With r2SCAN+rVV10, we obtain for the etch step (*O)2(*SiCl)SiCl + HCl(g) → (*O)2SiCl2 + *SiHCl (HCl breaking the Si-Si dimer bond; O inserted in two of its back bonds) on Si(100)-(2×1) surface with every surface dimer terminated by one Cl per atom (1.18 nm² cell) (remark: not checked against measurements) an adsorption energy before reaction (negative if bound) of -0.14 eV and a reaction energy from the separated reactants to the product of -0.73 eV.